Simulation summary

| Crystal | Space group | System | Method | Remark | Result |
|---|---|---|---|---|---|
| Co2FeSi6 | P-3m1 | - | LAK | - | density of states within about 0.2 eV of the Fermi level 0.486 states/eV per atom |
| Sn5SbAs6 | Cm | - | PET-OMAD-S (machine-learned potential) | - | volume 24.6 Å³ per atom |
| SnPb | R-3m | +3% (10-10) biaxial strain | r²SCAN | doubtful | energy relative to the unstrained cell 2.531 meV/atom |
| Pd8Ge3Si | Pmm2 | - | r²SCAN | - | longest distance from Pd to its first shell of neighbours 2.919 Å |
| Pt2Ti2S7Se | Cm | - | GGA-PBE | - | volume 20.2 Å³ per atom |
| MoSSe | Cm | - | GFN1-xTB (tight binding) | doubtful | hole mass (harmonic mean over directions) 2.225 m_e |
| CdBaAsF | P4/nmm | at the lattice parameters of BaCdPF | GGA-PBEsol | without LO-TO splitting | top optical phonon 265 cm⁻¹ |
| rhombohedral CsGeCl3 | R3m | +0.75% uniaxial strain along [1-100] | SevenNet-l3i5 (machine-learned potential) | - | volume 34.9 Å³ per atom |